Simulation summary

Compound  Case  Method  Remark  Smallest-magnitude principal value of the ⁶⁷Zn hyperfine tensor [MHz]  ⁶⁷Zn principal hyperfine coupling constant (intermediate in magnitude) [MHz]  Largest-magnitude principal value of the ⁶⁷Zn hyperfine tensor [MHz]
wurtzite ZnO  substitutional chromium on the zinc site, charge +1, spin 3/2, about Cs symmetry, nucleus: Zn with 4 O at 1.95 to 2.05 Å, 3.21 Å from the atom with the most spin  DFT-HSE06  the isotropic part lacks core polarization  1.21  1.24  1.77